When TaRuPt4 (F-43m) is calculated with DFT-LDA, the spin polarisation near the Fermi level is 3.94 %.